First-principles data

Compound; Space group; Functional; Volume [Å³ per atom]
monoclinic In₂PdSe₄; No. 14; r2SCAN+rVV10; 27.4